We ran Meep, on r2SCAN on trigonal Sc3PtCu2 (P-3m1, #164) (gap: HSE06) and found that its two-pitch best-focus delta of the mask is 7.7 nm and its dense L/S contrast of the mask is 92.9 %.
We ran r2SCAN meta-GGA on tetragonal BeCdGe2P4 (I-4, #82) and found that its high-frequency dielectric constant ε∞ (r2SCAN) is 10.39.
We ran r2SCAN+U on rhombohedral MgNiMn3O8 (R-3m, #166) and found that its shear modulus is 74 GPa and its E-modulus is 184 GPa.
We ran r2SCAN meta-GGA on orthorhombic Pd4GeSb (Pnma, #62) and found that its shear modulus is 29 GPa and its E-modulus is 82 GPa.